Computed values

## C8H26B2N4 [P-1]
HISS results
computed band gap: 5.83 eV